First-principles data

Compound & Case & Functional & Remark & Total electron-impact ionization cross section at 12 eV [Å²] & Total electron-impact ionization cross section at 15 eV [Å²] & Total electron-impact ionization cross section at 20 eV [Å²] & Total electron-impact ionization cross section at 30 eV [Å²] & Total electron-impact ionization cross section at 50 eV [Å²] & Total electron-impact ionization cross section at 70 eV [Å²] \\
\hline
gaseous CH2=CF & name: 1-fluorovinyl radical & binary-encounter-Bethe (BEB) theory on Hartree-Fock orbitals with an ωB97M-V threshold & not checked against measurements; its ionization threshold is unsure & 0.135 & 0.525 & 1.26 & 2.80 & 4.35 & 4.86 \\
gaseous ZrCl(OMe)3 & name: chlorotrimethoxozirconium & binary-encounter-Bethe (BEB) theory on Hartree-Fock orbitals with an ωB97M-V threshold & not checked against measurements; Hartree-Fock's electronic state may differ from DFT's & 0.445 & 2.28 & 6.15 & 12.4 & 17.9 & 19.5 \\
gaseous BH2(OiPr) & name: isopropoxyborane & binary-encounter-Bethe (BEB) theory on Hartree-Fock orbitals with an ωB97M-V threshold & not checked against measurements & 0.101 & 0.775 & 3.14 & 7.06 & 10.5 & 11.4 \\
gaseous AsH2(OMe) & name: methoxyarsine & binary-encounter-Bethe (BEB) theory on Hartree-Fock orbitals with an ωB97M-V threshold & not checked against measurements & 0.304 & 1.21 & 3.04 & 5.81 & 8.06 & 8.53 \\
gaseous CCl3Br & name: bromotrichloromethane & binary-encounter-Bethe (BEB) theory on Hartree-Fock orbitals with an ωB97M-V threshold & not checked against measurements & 0.315 & 1.93 & 5.32 & 9.99 & 13.8 & 14.4 \\
gaseous FeOBr & name: bromooxoiron & binary-encounter-Bethe (BEB) theory on Hartree-Fock orbitals with an ωB97M-V threshold & not checked against measurements; its ionization threshold is unsure; Hartree-Fock's electronic state may differ from DFT's & 0.240 & 1.32 & 3.14 & 5.50 & 7.46 & 7.92 \\
gaseous SO2Br & name: bromodioxosulfur & binary-encounter-Bethe (BEB) theory on Hartree-Fock orbitals with an ωB97M-V threshold & not checked against measurements & 0.0644 & 0.694 & 2.30 & 5.00 & 7.49 & 8.22 \\
gaseous MoO2(OH)2 & name: dihydroxodioxomolybdenum & binary-encounter-Bethe (BEB) theory on Hartree-Fock orbitals with an ωB97M-V threshold & not checked against measurements; Hartree-Fock's electronic state may differ from DFT's & 0.0313 & 0.348 & 1.88 & 4.86 & 7.83 & 8.98 \\
gaseous In(NCO)3 & name: tris(isocyanato)indium & binary-encounter-Bethe (BEB) theory on Hartree-Fock orbitals with an ωB97M-V threshold & not checked against measurements & 0.103 & 1.07 & 3.19 & 7.73 & 12.6 & 14.4 \\
gaseous OsO3F & name: fluorotrioxoosmium & binary-encounter-Bethe (BEB) theory on Hartree-Fock orbitals with an ωB97M-V threshold & not checked against measurements; its ionization threshold is unsure; Hartree-Fock's electronic state may differ from DFT's & 0.0551 & 0.247 & 1.18 & 3.75 & 6.50 & 7.62 \\
gaseous TiCl2(OMe)2 & name: dichlorodimethoxotitanium & binary-encounter-Bethe (BEB) theory on Hartree-Fock orbitals with an ωB97M-V threshold & not checked against measurements; Hartree-Fock's electronic state may differ from DFT's & 0.149 & 1.58 & 5.15 & 10.7 & 15.6 & 16.9 \\
gaseous Co(O2CH)2 & name: bis(formato)cobalt & binary-encounter-Bethe (BEB) theory on Hartree-Fock orbitals with an ωB97M-V threshold & not checked against measurements; Hartree-Fock's electronic state may differ from DFT's & 0.0620 & 0.540 & 2.11 & 5.45 & 9.02 & 10.4 \\
gaseous Si(CF3)F & name: fluoro(trifluoromethyl)silicon & binary-encounter-Bethe (BEB) theory on Hartree-Fock orbitals with an ωB97M-V threshold & not checked against measurements & 0.229 & 0.609 & 1.41 & 3.69 & 6.25 & 7.31 \\
gaseous RuF2 & name: ruthenium difluoride & binary-encounter-Bethe (BEB) theory on Hartree-Fock orbitals with an ωB97M-V threshold & not checked against measurements; Hartree-Fock's electronic state may differ from DFT's & 0.0553 & 0.264 & 1.27 & 3.22 & 5.15 & 5.92 \\
gaseous CFCl3 & name: trichlorofluoromethane & binary-encounter-Bethe (BEB) theory on Hartree-Fock orbitals with an ωB97M-V threshold & not checked against measurements & 0.0330 & 0.837 & 3.12 & 6.69 & 9.98 & 10.9 \\
gaseous CoOBr & name: bromooxocobalt & binary-encounter-Bethe (BEB) theory on Hartree-Fock orbitals with an ωB97M-V threshold & not checked against measurements; its ionization threshold is unsure; Hartree-Fock's electronic state may differ from DFT's & 0.311 & 1.39 & 3.20 & 5.54 & 7.46 & 7.89 \\
gaseous PH(CF3) & name: hydrido(trifluoromethyl)phosphorus & binary-encounter-Bethe (BEB) theory on Hartree-Fock orbitals with an ωB97M-V threshold & not checked against measurements & 0.156 & 0.668 & 1.69 & 3.95 & 6.32 & 7.18 \\
gaseous GaCl2(NH2) & name: amidodichlorogallium & binary-encounter-Bethe (BEB) theory on Hartree-Fock orbitals with an ωB97M-V threshold & not checked against measurements & 0.164 & 1.31 & 3.90 & 7.41 & 10.4 & 11.0 \\
gaseous MgClBr & name: bromochloromagnesium & binary-encounter-Bethe (BEB) theory on Hartree-Fock orbitals with an ωB97M-V threshold & not checked against measurements & 0.327 & 2.10 & 4.84 & 7.83 & 9.77 & 9.82 \\
gaseous TiCl3(OSiMe3) & name: trichloro(trimethylsiloxo)titanium & binary-encounter-Bethe (BEB) theory on Hartree-Fock orbitals with an ωB97M-V threshold & not checked against measurements; Hartree-Fock's electronic state may differ from DFT's & 0.271 & 1.97 & 7.72 & 15.8 & 22.6 & 24.1 \\
gaseous CH & name: methylidyne & binary-encounter-Bethe (BEB) theory on Hartree-Fock orbitals with an ωB97M-V threshold & not checked against measurements & 0.0819 & 0.462 & 1.03 & 1.81 & 2.43 & 2.53 \\
gaseous Hf(O)H2 & name: dihydridooxohafnium & binary-encounter-Bethe (BEB) theory on Hartree-Fock orbitals with an ωB97M-V threshold & not checked against measurements; Hartree-Fock's electronic state may differ from DFT's & 0.225 & 1.38 & 3.14 & 5.16 & 6.58 & 6.88 \\
gaseous RuO2H & name: hydridodioxoruthenium & binary-encounter-Bethe (BEB) theory on Hartree-Fock orbitals with an ωB97M-V threshold & not checked against measurements; Hartree-Fock's electronic state may differ from DFT's & 0.0651 & 0.509 & 1.81 & 4.03 & 6.10 & 6.80 \\
gaseous SeOCl2 & name: dichlorooxoselenium & binary-encounter-Bethe (BEB) theory on Hartree-Fock orbitals with an ωB97M-V threshold & not checked against measurements & 0.0947 & 0.888 & 3.15 & 6.51 & 9.49 & 10.2 \\